{"formula": "non-crystalline InGaZnO4", "case": "O atom (bonded to 3 In; 2.70 Å from the defect) at interstitial H (charge -1; as a hydroxyl; nearest metals Zn at 2.4 Å, Ga at 2.4 Å, Zn at 2.7 Å, In at 3.1 Å and In at 3.3 Å)", "xc": "HSE06 on r²SCAN geometries", "remark": "such values missed their lab check; a learned potential made the glass; metals trap two of the electrons, and in HSE06 such forms are almost never as stable as charge +1; includes a lasting rearrangement of the glass", "quadrupole coupling C_Q of ¹⁷O [MHz]": 4.80}